{"compound": "Y6LaSbO12", "space_group": "R-3", "method": "SevenNet-0 (machine-learned potential)", "remark": "doubtful: the cell and its end members may not have kept one structure", "energy of mixing from Y3SbO6 and Y3LaO6 in the R-3 structure [meV/atom]": 8.608}